Relaxed structures from a DFT study of these cases:
- HfCl4 adsorbed on a full inhibitor layer of imidazole (bound by imidazole + OH* → C3H3N2* + H2O; 3.3 per nm²) on amorphous HfO2 with 6.7 OH per nm²
- the reaction HfCl4 → HfCl3* + Cl* at a full inhibitor layer of imidazole (bound by imidazole + OH* → C3H3N2* + H2O; 3.3 per nm²) on amorphous HfO2 with 6.7 OH per nm²
- the reaction O-H* + HfCl4 → O-HfCl3* + HCl at a full inhibitor layer of imidazole (bound by imidazole + OH* → C3H3N2* + H2O; 3.3 per nm²) on amorphous HfO2 with 6.7 OH per nm²
- the reaction [C3H3N2]H* + HfCl4 → [C3H3N2]HfCl3* + HCl at a full inhibitor layer of imidazole (bound by imidazole + OH* → C3H3N2* + H2O; 3.3 per nm²) on amorphous HfO2 with 6.7 OH per nm²
- HfCl4 adsorbed on a full inhibitor layer of imidazole (bound by imidazole + OH* → C3H3N2* + H2O; 3.3 per nm²), less one molecule per cell, on amorphous HfO2 with 6.7 OH per nm²
- the reaction HfCl4 → HfCl3* + Cl* at a full inhibitor layer of imidazole (bound by imidazole + OH* → C3H3N2* + H2O; 3.3 per nm²), less one molecule per cell, on amorphous HfO2 with 6.7 OH per nm²
- the reaction O-H* + HfCl4 → O-HfCl3* + HCl at a full inhibitor layer of imidazole (bound by imidazole + OH* → C3H3N2* + H2O; 3.3 per nm²), less one molecule per cell, on amorphous HfO2 with 6.7 OH per nm²
- the reaction [C3H3N2]* + HfCl4 → Cl* + [C3H3N2]HfCl3* at a full inhibitor layer of imidazole (bound by imidazole + OH* → C3H3N2* + H2O; 3.3 per nm²), less one molecule per cell, on amorphous HfO2 with 6.7 OH per nm²

They can include metastable forms and reference structures, such as a clean host or a free molecule. Learned potentials proposed many of the starting structures, and made any amorphous part.

A slab (C12Cl4H22Hf29N8O59), relaxed in r2SCAN+rVV10 with the first 49 atoms held:
134
Lattice="11.0452 0 0 -0.3012 10.8186 0 0 0 30" pbc="T T F"
H 3.936 6.808 6
O 4.147 7.473 6.655
H 0.503 1.544 7.021
H 2.618 3.776 7.005
O 1.034 0.885 7.479
O 1.971 3.436 7.627
H 6.892 8.544 7.691
O 1.544 9.102 7.87
O 9.528 8.735 8.066
Hf 3.057 7.979 8.209
H 4.377 10.627 8.22
O 2.018 6.307 8.3
O 4.565 9.685 8.312
O 6.901 8.257 8.61
Hf -0.088 9.996 8.559
O 10.165 4.413 8.75
Hf 2.333 1.742 8.914
O 4.261 1.958 8.916
Hf 1.026 4.792 8.981
H 6.879 6.044 8.958
O 9.872 0.572 9.287
O 6.962 5.309 9.578
O 7.571 2.533 9.751
Hf 8.725 8.243 9.782
O 1.72 0.124 9.932
Hf 5.617 9.168 10.042
O 1.548 3.061 10.13
Hf 8.717 4.309 10.109
O 3.958 7.954 10.117
Hf 5.618 2.347 10.356
O 9.403 6.454 10.389
O 10.53 9.066 10.431
O 5.564 0.263 10.567
Hf 8.797 1.012 10.78
O 7.66 9.826 10.836
O 0.983 5.385 10.872
O 5.046 4.194 10.951
O 6.887 7.56 10.973
O 9.74 2.813 11.216
Hf 6.206 5.764 11.69
O 1.466 8.172 11.661
Hf 0.733 10.249 11.7
Hf -0.152 6.857 11.828
Hf 0.517 3.438 11.92
O 7.726 4.499 11.956
O 4.279 2.079 12.061
O 6.846 1.814 12.203
Hf 3.387 7.977 12.179
O 5.192 9.052 12.168
O 9.961 0.171 12.257
O 0.991 1.476 12.337
O 4.186 6.13 12.346
O 10.275 5.03 12.585
O 2.801 10.204 12.584
Hf 5.146 0.299 12.653
Hf 4.056 3.972 12.843
O 9.4 8.114 12.803
Hf 7.378 8.696 12.758
O 2.083 3.961 13.127
O 6.785 6.873 13.454
O 6.685 10.453 13.531
Hf 7.481 3.154 13.559
O 5.823 4.356 13.647
O 0.439 9.906 13.716
O 0.403 6.848 13.883
Hf 10.773 1.062 13.975
O -0.039 3.142 14.167
O 3.03 8.122 14.243
O 8.841 1.745 14.259
O 4.471 0.027 14.631
Hf 10.302 5.13 14.568
Hf 10.163 8.602 14.746
O 3.89 2.757 14.816
O 8.317 4.711 14.83
Hf 2.215 10.07 14.76
O 6.479 1.924 14.946
O 7.909 8.712 14.901
O 1.576 1.212 15.048
H 5.72 5.07 14.973
O 3.273 5.17 14.999
Hf 1.898 3.309 15.08
Hf 7.899 0.177 15.176
Hf 7.558 6.618 15.329
O 9.601 10.515 15.35
Hf 1.961 6.817 15.388
O 9.561 6.806 15.577
O 0.837 5.003 15.788
O 0.975 8.628 15.818
Hf 4.864 1.46 15.944
O 5.827 5.548 15.888
O 6.568 0.255 16.76
Hf 4.073 5.054 16.856
H 7.388 3.782 16.978
N 2.871 10.795 16.962
Cl 9.945 2.494 17.143
O 2.72 3.441 17.111
O 2.981 6.632 17.079
H 5.439 7.792 17.329
N 7.494 7.243 17.445
H 4.418 9.373 17.355
H 1.406 1.102 17.477
H 6.293 10.432 17.529
N 5.471 3.113 17.644
C 6.814 3.25 17.722
C 6.421 8.018 17.723
C 2.174 0.435 17.823
C 3.581 9.915 17.755
H 2.101 3.437 17.861
H 9.541 7.471 18.062
C 8.539 7.866 18.099
N 6.688 9.073 18.483
C 8.04 8.971 18.734
C 5.135 2.336 18.758
N 7.345 2.646 18.789
H 4.111 2.062 18.973
N 4.57 5.727 19.04
N 3.144 9.812 18.991
C 2.057 10.657 19.036
H 3.152 7.339 19.067
C 6.28 2.053 19.443
Hf 9.53 2.891 19.447
H 8.554 9.691 19.352
C 4.005 6.847 19.494
H 6.333 4.677 19.703
Cl 0.842 3.091 19.836
C 5.677 5.514 19.842
H 1.475 10.782 19.937
Cl 9.034 5.034 20.185
H 6.423 1.471 20.336
N 4.702 7.34 20.517
C 5.78 6.519 20.753
H 4.521 8.255 20.899
Cl 9.162 1.193 21
H 6.513 6.723 21.513

A slab (C12Cl4H22Hf29N8O59), relaxed in r2SCAN+rVV10 with the first 49 atoms held:
134
Lattice="11.0452 0 0 -0.3012 10.8186 0 0 0 30" pbc="T T F"
H 3.936 6.808 6
O 4.147 7.473 6.655
H 0.503 1.544 7.021
H 2.618 3.776 7.005
O 1.034 0.885 7.479
O 1.971 3.436 7.627
H 6.892 8.544 7.691
O 1.544 9.102 7.87
O 9.528 8.735 8.066
Hf 3.057 7.979 8.209
H 4.377 10.627 8.22
O 2.018 6.307 8.3
O 4.565 9.685 8.312
O 6.901 8.257 8.61
Hf -0.088 9.996 8.559
O 10.165 4.413 8.75
Hf 2.333 1.742 8.914
O 4.261 1.958 8.916
Hf 1.026 4.792 8.981
H 6.879 6.044 8.958
O 9.872 0.572 9.287
O 6.962 5.309 9.578
O 7.571 2.533 9.751
Hf 8.725 8.243 9.782
O 1.72 0.124 9.932
Hf 5.617 9.168 10.042
O 1.548 3.061 10.13
Hf 8.717 4.309 10.109
O 3.958 7.954 10.117
Hf 5.618 2.347 10.356
O 9.403 6.454 10.389
O 10.53 9.066 10.431
O 5.564 0.263 10.567
Hf 8.797 1.012 10.78
O 7.66 9.826 10.836
O 0.983 5.385 10.872
O 5.046 4.194 10.951
O 6.887 7.56 10.973
O 9.74 2.813 11.216
Hf 6.206 5.764 11.69
O 1.466 8.172 11.661
Hf 0.733 10.249 11.7
Hf -0.152 6.857 11.828
Hf 0.517 3.438 11.92
O 7.726 4.499 11.956
O 4.279 2.079 12.061
O 6.846 1.814 12.203
Hf 3.387 7.977 12.179
O 5.192 9.052 12.168
O 9.961 0.172 12.257
O 0.992 1.477 12.337
O 4.186 6.131 12.345
O 10.275 5.03 12.584
O 2.8 10.204 12.584
Hf 5.147 0.3 12.655
Hf 4.056 3.971 12.842
O 9.399 8.114 12.801
Hf 7.379 8.695 12.758
O 2.082 3.965 13.127
O 6.785 6.872 13.453
O 6.685 10.451 13.531
Hf 7.478 3.155 13.561
O 5.821 4.356 13.646
O 0.439 9.907 13.715
O 0.402 6.848 13.881
Hf 10.772 1.063 13.976
O -0.039 3.142 14.165
O 3.031 8.121 14.242
O 8.84 1.746 14.261
O 4.47 0.027 14.632
Hf 10.303 5.13 14.568
Hf 10.163 8.602 14.745
O 3.888 2.753 14.809
O 8.317 4.71 14.83
Hf 2.215 10.069 14.76
O 6.474 1.921 14.943
O 7.911 8.711 14.899
O 1.575 1.212 15.047
H 5.714 5.079 14.978
O 3.276 5.17 15.003
Hf 1.899 3.309 15.08
Hf 7.897 0.177 15.177
Hf 7.559 6.618 15.329
O 9.6 10.515 15.35
Hf 1.961 6.815 15.388
O 9.562 6.806 15.577
O 0.838 5.002 15.786
O 0.975 8.628 15.815
Hf 4.86 1.463 15.945
O 5.826 5.554 15.89
O 6.566 0.256 16.76
Hf 4.073 5.057 16.861
H 7.396 3.782 16.965
N 2.87 10.796 16.965
Cl 9.956 2.506 17.136
O 2.726 3.438 17.11
O 2.975 6.632 17.082
H 5.437 7.797 17.321
N 7.492 7.249 17.44
H 4.417 9.377 17.374
H 1.398 1.1 17.465
H 6.289 10.435 17.529
N 5.48 3.117 17.64
C 6.823 3.254 17.713
C 6.417 8.02 17.721
C 2.165 0.435 17.817
C 3.574 9.917 17.764
H 2.11 3.426 17.863
H 9.538 7.475 18.066
C 8.535 7.868 18.103
N 6.681 9.07 18.49
C 8.032 8.967 18.745
C 5.147 2.342 18.757
N 7.357 2.655 18.782
H 4.124 2.068 18.976
N 4.566 5.729 19.041
N 3.125 9.813 18.996
C 2.038 10.658 19.032
H 3.121 7.318 19.091
C 6.294 2.064 19.441
Hf 9.541 2.903 19.442
H 8.543 9.682 19.371
C 3.988 6.839 19.504
H 6.356 4.709 19.676
Cl 0.856 3.131 19.813
C 5.687 5.533 19.827
H 1.447 10.781 19.927
Cl 9.033 5.033 20.21
H 6.438 1.487 20.338
N 4.692 7.341 20.519
C 5.786 6.538 20.739
H 4.502 8.253 20.904
Cl 9.195 1.192 20.983
H 6.528 6.754 21.487

A slab (C12H22Hf28N8O59), relaxed in r2SCAN+rVV10 with the first 49 atoms held:
129
Lattice="11.0452 0 0 -0.3012 10.8186 0 0 0 30" pbc="T T F"
H 3.936 6.808 6
O 4.147 7.473 6.655
H 0.503 1.544 7.021
H 2.618 3.776 7.005
O 1.034 0.885 7.479
O 1.971 3.436 7.627
H 6.892 8.544 7.691
O 1.544 9.102 7.87
O 9.528 8.735 8.066
Hf 3.057 7.979 8.209
H 4.377 10.627 8.22
O 2.018 6.307 8.3
O 4.565 9.685 8.312
O 6.901 8.257 8.61
Hf -0.088 9.996 8.559
O 10.165 4.413 8.75
Hf 2.333 1.742 8.914
O 4.261 1.958 8.916
Hf 1.026 4.792 8.981
H 6.879 6.044 8.958
O 9.872 0.572 9.287
O 6.962 5.309 9.578
O 7.571 2.533 9.751
Hf 8.725 8.243 9.782
O 1.72 0.124 9.932
Hf 5.617 9.168 10.042
O 1.548 3.061 10.13
Hf 8.717 4.309 10.109
O 3.958 7.954 10.117
Hf 5.618 2.347 10.356
O 9.403 6.454 10.389
O 10.53 9.066 10.431
O 5.564 0.263 10.567
Hf 8.797 1.012 10.78
O 7.66 9.826 10.836
O 0.983 5.385 10.872
O 5.046 4.194 10.951
O 6.887 7.56 10.973
O 9.74 2.813 11.216
Hf 6.206 5.764 11.69
O 1.466 8.172 11.661
Hf 0.733 10.249 11.7
Hf -0.152 6.857 11.828
Hf 0.517 3.438 11.92
O 7.726 4.499 11.956
O 4.279 2.079 12.061
O 6.846 1.814 12.203
Hf 3.387 7.977 12.179
O 5.192 9.052 12.168
O 9.932 0.177 12.277
O 0.976 1.472 12.335
O 4.188 6.127 12.343
O 10.276 5.027 12.575
O 2.793 10.199 12.572
Hf 5.151 0.303 12.661
Hf 7.385 8.692 12.75
Hf 4.057 3.981 12.841
O 9.405 8.108 12.802
O 2.087 3.937 13.119
O 6.788 6.87 13.451
O 6.695 10.449 13.511
Hf 7.478 3.143 13.571
O 5.821 4.34 13.656
O 0.432 9.909 13.714
O 0.41 6.84 13.88
Hf 10.763 1.065 13.982
O -0.05 3.145 14.18
O 3.029 8.122 14.247
O 8.845 1.762 14.333
O 4.451 0.025 14.619
Hf 10.301 5.14 14.557
Hf 10.17 8.605 14.75
O 8.322 4.714 14.823
Hf 2.214 10.063 14.752
O 6.461 1.879 14.915
O 3.881 2.763 14.903
O 7.915 8.715 14.893
O 1.557 1.22 15.047
H 5.737 5.074 14.953
O 3.269 5.184 14.957
Hf 1.898 3.306 15.074
Hf 7.893 0.147 15.17
Hf 7.563 6.619 15.326
Hf 1.968 6.808 15.4
O 9.606 10.517 15.371
O 9.566 6.81 15.578
O 0.817 4.994 15.801
O 0.97 8.62 15.816
O 5.837 5.559 15.867
Hf 4.884 1.428 15.979
O 6.538 0.157 16.712
Hf 4.096 5.008 16.818
N 2.831 10.767 16.942
H 7.343 3.723 17.032
O 2.59 3.526 17.143
O 2.967 6.573 17.095
H 5.44 7.781 17.336
H 4.367 9.331 17.327
H 1.359 1.065 17.448
N 7.501 7.267 17.436
H 6.28 10.383 17.517
N 5.356 3.137 17.582
C 6.727 3.15 17.71
H 1.869 3.887 17.674
C 6.417 8.014 17.737
C 3.517 9.858 17.722
C 2.111 0.377 17.789
H 9.548 7.523 18.046
C 8.538 7.894 18.103
N 6.666 9.057 18.52
C 4.947 2.263 18.602
N 7.193 2.402 18.692
H 3.901 2.088 18.81
C 8.019 8.975 18.764
N 3.045 9.71 18.94
N 4.678 5.692 18.983
C 1.957 10.553 18.983
H 3.277 7.317 19.074
C 6.08 1.835 19.25
H 8.523 9.702 19.382
C 4.119 6.792 19.486
H 6.426 4.585 19.603
C 5.777 5.423 19.782
H 1.345 10.636 19.869
H 6.151 1.136 20.07
N 4.809 7.221 20.545
C 5.875 6.377 20.748
H 4.632 8.109 20.986
H 6.596 6.53 21.531

A slab (C12Cl4H22Hf29N8O59), relaxed in r2SCAN+rVV10 with the first 49 atoms held:
134
Lattice="11.0452 0 0 -0.3012 10.8186 0 0 0 30" pbc="T T F"
H 3.936 6.808 6
O 4.147 7.473 6.655
H 0.503 1.544 7.021
H 2.618 3.776 7.005
O 1.034 0.885 7.479
O 1.971 3.436 7.627
H 6.892 8.544 7.691
O 1.544 9.102 7.87
O 9.528 8.735 8.066
Hf 3.057 7.979 8.209
H 4.377 10.627 8.22
O 2.018 6.307 8.3
O 4.565 9.685 8.312
O 6.901 8.257 8.61
Hf -0.088 9.996 8.559
O 10.165 4.413 8.75
Hf 2.333 1.742 8.914
O 4.261 1.958 8.916
Hf 1.026 4.792 8.981
H 6.879 6.044 8.958
O 9.872 0.572 9.287
O 6.962 5.309 9.578
O 7.571 2.533 9.751
Hf 8.725 8.243 9.782
O 1.72 0.124 9.932
Hf 5.617 9.168 10.042
O 1.548 3.061 10.13
Hf 8.717 4.309 10.109
O 3.958 7.954 10.117
Hf 5.618 2.347 10.356
O 9.403 6.454 10.389
O 10.53 9.066 10.431
O 5.564 0.263 10.567
Hf 8.797 1.012 10.78
O 7.66 9.826 10.836
O 0.983 5.385 10.872
O 5.046 4.194 10.951
O 6.887 7.56 10.973
O 9.74 2.813 11.216
Hf 6.206 5.764 11.69
O 1.466 8.172 11.661
Hf 0.733 10.249 11.7
Hf -0.152 6.857 11.828
Hf 0.517 3.438 11.92
O 7.726 4.499 11.956
O 4.279 2.079 12.061
O 6.846 1.814 12.203
Hf 3.387 7.977 12.179
O 5.192 9.052 12.168
O 9.934 0.173 12.283
O 0.977 1.472 12.337
O 4.171 6.13 12.329
O 10.259 5.013 12.582
O 2.817 10.2 12.574
Hf 5.118 0.3 12.672
Hf 7.369 8.711 12.748
Hf 4.036 3.988 12.843
O 9.411 8.099 12.78
O 2.068 3.938 13.183
Hf 7.475 3.159 13.541
O 6.771 6.892 13.453
O 6.65 10.459 13.53
O 5.814 4.358 13.613
O 0.437 9.903 13.703
O 0.453 6.757 13.857
Hf 10.775 1.062 13.986
O -0.046 3.13 14.211
O 8.848 1.754 14.29
O 3.055 8.134 14.257
Hf 10.246 5.081 14.565
O 4.42 0.081 14.704
Hf 10.143 8.611 14.717
O 8.283 4.717 14.78
Hf 2.214 10.043 14.765
O 6.468 1.95 14.895
O 3.902 2.827 14.907
O 7.923 8.75 14.854
O 1.618 1.174 15.036
H 5.723 5.091 14.969
O 3.31 5.308 14.967
Hf 7.925 0.162 15.154
Hf 1.908 3.222 15.159
Hf 7.543 6.619 15.32
Hf 1.93 6.806 15.303
O 9.629 10.516 15.37
O 9.546 6.812 15.489
O 0.915 8.558 15.758
O 0.763 5 15.861
O 5.842 5.546 15.881
Hf 4.974 1.507 15.99
O 6.643 0.316 16.721
Hf 4.062 4.963 16.827
N 2.566 10.307 16.991
O 2.53 3.661 17.098
H 5.437 8.106 17.132
O 2.52 6.286 17.22
H 7.318 3.76 17.264
N 7.443 7.426 17.353
Cl 10.969 2.149 17.479
H 4.608 9.959 17.48
H 0.471 10.299 17.462
N 5.27 3.206 17.605
C 6.406 8.248 17.592
H 6.414 10.529 17.55
H 0.899 1.253 17.683
C 3.61 10.14 17.839
C 1.475 10.425 17.839
C 6.626 3.18 17.857
Cl 9.632 4.822 17.905
Hf 1.033 4.996 18.023
H 9.465 7.511 18.089
C 8.495 7.976 18.061
N 6.696 9.268 18.393
C 4.743 2.28 18.526
H 3.677 2.181 18.673
C 8.029 9.094 18.698
N 6.974 2.377 18.841
N 4.699 5.954 18.791
H 3.18 7.473 18.897
N 3.292 10.152 19.133
C 1.943 10.325 19.134
C 5.809 1.804 19.258
Cl 0.614 7.002 19.3
C 4.096 7.049 19.263
H 6.526 4.973 19.414
H 8.549 9.778 19.35
C 5.833 5.781 19.57
H 5.784 1.062 20.04
Cl 1.701 3.848 19.994
H 1.374 10.357 20.051
N 4.788 7.558 20.279
C 5.899 6.779 20.493
H 4.568 8.46 20.68
H 6.629 6.999 21.25

A slab (C12Cl3H21Hf29N8O59), relaxed in r2SCAN+rVV10 with the first 49 atoms held:
132
Lattice="11.0452 0 0 -0.3012 10.8186 0 0 0 30" pbc="T T F"
H 3.936 6.808 6
O 4.147 7.473 6.655
H 0.503 1.544 7.021
H 2.618 3.776 7.005
O 1.034 0.885 7.479
O 1.971 3.436 7.627
H 6.892 8.544 7.691
O 1.544 9.102 7.87
O 9.528 8.735 8.066
Hf 3.057 7.979 8.209
H 4.377 10.627 8.22
O 2.018 6.307 8.3
O 4.565 9.685 8.312
O 6.901 8.257 8.61
Hf -0.088 9.996 8.559
O 10.165 4.413 8.75
Hf 2.333 1.742 8.914
O 4.261 1.958 8.916
Hf 1.026 4.792 8.981
H 6.879 6.044 8.958
O 9.872 0.572 9.287
O 6.962 5.309 9.578
O 7.571 2.533 9.751
Hf 8.725 8.243 9.782
O 1.72 0.124 9.932
Hf 5.617 9.168 10.042
O 1.548 3.061 10.13
Hf 8.717 4.309 10.109
O 3.958 7.954 10.117
Hf 5.618 2.347 10.356
O 9.403 6.454 10.389
O 10.53 9.066 10.431
O 5.564 0.263 10.567
Hf 8.797 1.012 10.78
O 7.66 9.826 10.836
O 0.983 5.385 10.872
O 5.046 4.194 10.951
O 6.887 7.56 10.973
O 9.74 2.813 11.216
Hf 6.206 5.764 11.69
O 1.466 8.172 11.661
Hf 0.733 10.249 11.7
Hf -0.152 6.857 11.828
Hf 0.517 3.438 11.92
O 7.726 4.499 11.956
O 4.279 2.079 12.061
O 6.846 1.814 12.203
Hf 3.387 7.977 12.179
O 5.192 9.052 12.168
O 9.922 0.174 12.278
O 0.971 1.472 12.331
O 4.182 6.132 12.337
O 10.258 5.04 12.576
O 2.78 10.187 12.559
Hf 5.167 0.312 12.655
Hf 7.386 8.701 12.748
Hf 4.042 3.978 12.837
O 9.421 8.094 12.802
O 2.072 3.984 13.175
O 6.786 6.883 13.463
O 6.689 10.456 13.52
Hf 7.441 3.15 13.582
O 5.803 4.367 13.643
O 0.415 9.893 13.707
O 0.457 6.792 13.906
Hf 10.725 1.06 13.976
O -0.068 3.139 14.133
O 8.815 1.761 14.326
O 3.015 8.124 14.264
Hf 10.243 5.089 14.549
O 4.422 0.054 14.575
Hf 2.211 10.054 14.721
O 3.872 2.818 14.822
O 8.287 4.715 14.819
Hf 10.148 8.619 14.75
O 7.922 8.737 14.846
O 6.428 1.884 14.907
O 1.562 1.185 15.007
H 5.733 5.133 15.029
O 3.325 5.368 15.048
Hf 1.871 3.191 15.098
Hf 7.87 0.157 15.192
Hf 7.542 6.659 15.346
Hf 1.909 6.825 15.395
O 9.593 10.523 15.355
O 9.548 6.804 15.538
O 0.776 4.997 15.827
O 0.955 8.621 15.827
O 5.859 5.569 15.946
Hf 4.827 1.439 15.959
O 6.422 0.132 16.657
Hf 4.071 4.888 16.846
N 2.875 10.759 16.877
O 2.59 3.489 17.04
H 7.377 3.573 17.022
H 4.29 9.155 16.986
Cl 10.615 2.811 17.344
N 7.502 7.629 17.339
O 2.469 6.128 17.366
C 3.445 9.638 17.453
H 6.138 10.42 17.499
H 1.486 1.091 17.581
N 5.341 3.109 17.55
H 9.549 8.284 17.583
C 6.716 3.041 17.692
H 5.413 7.721 17.699
C 2.154 0.269 17.765
C 8.509 8.465 17.799
C 6.384 8.145 17.891
Hf 1.083 4.683 17.956
C 4.867 2.262 18.573
N 2.889 9.27 18.583
C 7.94 9.413 18.605
N 7.118 2.268 18.676
N 6.576 9.212 18.657
H 3.812 2.18 18.792
Cl 10.43 6.118 18.762
C 1.883 10.184 18.787
N 4.765 5.698 18.867
H 8.412 10.226 19.135
C 5.968 1.773 19.23
H 6.67 4.735 19.242
H 3.213 7.142 19.243
C 4.127 6.656 19.538
C 5.944 5.462 19.56
H 1.235 10.127 19.648
H 5.993 1.081 20.057
Cl 1.933 4.009 20.072
C 6.004 6.288 20.636
N 4.845 7.027 20.599
H 4.601 7.795 21.201
H 6.753 6.417 21.395

A slab (C12Cl4H22Hf29N8O59), relaxed in r2SCAN+rVV10 with the first 49 atoms held:
134
Lattice="11.0452 0 0 -0.3012 10.8186 0 0 0 30" pbc="T T F"
H 3.936 6.808 6
O 4.147 7.473 6.655
H 0.503 1.544 7.021
H 2.618 3.776 7.005
O 1.034 0.885 7.479
O 1.971 3.436 7.627
H 6.892 8.544 7.691
O 1.544 9.102 7.87
O 9.528 8.735 8.066
Hf 3.057 7.979 8.209
H 4.377 10.627 8.22
O 2.018 6.307 8.3
O 4.565 9.685 8.312
O 6.901 8.257 8.61
Hf -0.088 9.996 8.559
O 10.165 4.413 8.75
Hf 2.333 1.742 8.914
O 4.261 1.958 8.916
Hf 1.026 4.792 8.981
H 6.879 6.044 8.958
O 9.872 0.572 9.287
O 6.962 5.309 9.578
O 7.571 2.533 9.751
Hf 8.725 8.243 9.782
O 1.72 0.124 9.932
Hf 5.617 9.168 10.042
O 1.548 3.061 10.13
Hf 8.717 4.309 10.109
O 3.958 7.954 10.117
Hf 5.618 2.347 10.356
O 9.403 6.454 10.389
O 10.53 9.066 10.431
O 5.564 0.263 10.567
Hf 8.797 1.012 10.78
O 7.66 9.826 10.836
O 0.983 5.385 10.872
O 5.046 4.194 10.951
O 6.887 7.56 10.973
O 9.74 2.813 11.216
Hf 6.206 5.764 11.69
O 1.466 8.172 11.661
Hf 0.733 10.249 11.7
Hf -0.152 6.857 11.828
Hf 0.517 3.438 11.92
O 7.726 4.499 11.956
O 4.279 2.079 12.061
O 6.846 1.814 12.203
Hf 3.387 7.977 12.179
O 5.192 9.052 12.168
O 9.99 0.177 12.252
O 1.033 1.469 12.367
O 4.152 6.155 12.357
O 10.272 5.025 12.594
O 2.793 10.228 12.612
Hf 5.207 0.359 12.702
Hf 4.052 3.951 12.804
O 9.402 8.1 12.805
Hf 7.382 8.696 12.771
O 2.068 4.106 13.134
O 6.75 6.892 13.46
Hf 7.446 3.195 13.574
O 5.805 4.419 13.573
O 6.681 10.458 13.56
O 0.438 9.831 13.758
O 0.404 6.822 13.89
Hf 10.754 1.037 13.996
O -0.03 3.097 14.142
O 8.837 1.777 14.299
O 2.991 8.142 14.262
O 3.87 2.763 14.547
Hf 10.271 5.105 14.58
Hf 2.285 10.126 14.623
O 4.408 0.159 14.703
O 6.425 1.975 14.849
O 8.283 4.7 14.818
Hf 10.087 8.572 14.797
O 7.91 8.703 14.869
Hf 1.939 3.252 15.02
O 1.588 1.144 15.097
H 5.432 5.233 15.135
Hf 7.847 0.253 15.211
O 3.335 5.159 15.288
Hf 7.466 6.605 15.345
Hf 1.989 6.664 15.265
O 9.555 10.522 15.331
O 9.477 6.773 15.548
O 0.859 4.901 15.715
Hf 4.83 1.741 16.023
O 5.696 5.649 15.992
O 0.837 8.277 16.04
H 5.504 8.556 16.315
H 7.399 3.929 16.545
H 3.674 9.298 16.599
O 6.466 0.45 16.714
O 3.065 3.092 16.852
Hf 3.999 5.099 17.238
C 6.105 8.434 17.21
O 2.607 6.694 17.255
N 7.088 7.514 17.295
C 3.118 9.927 17.286
C 7.011 3.419 17.407
N 3.663 0.422 17.454
H 6.037 10.634 17.492
N 5.646 3.338 17.647
H 2.625 2.963 17.714
Hf 0.925 7.689 18.132
Cl 10.209 9.333 18.228
N 7.766 2.784 18.269
Cl 10.57 5.76 18.289
N 6.01 9.221 18.274
N 2.353 9.418 18.261
C 7.642 7.709 18.533
C 2.993 0.755 18.602
C 5.602 2.569 18.825
N 5.107 6.129 18.943
H 8.463 7.108 18.882
H 2.957 1.746 19.018
C 6.981 8.755 19.125
C 2.09 10.456 19.101
C 6.881 2.25 19.174
Cl 2.749 4.336 19.318
H 3.741 7.741 19.296
H 4.691 2.424 19.369
H 6.674 4.743 19.485
C 4.494 7.065 19.653
C 6 5.516 19.806
H 7.216 1.686 20.031
H 1.465 10.337 19.969
H 7.162 9.212 20.084
Cl 1.34 7.62 20.506
N 4.929 7.052 20.916
C 5.889 6.075 21.038
H 4.581 7.657 21.64
H 6.418 5.893 21.956
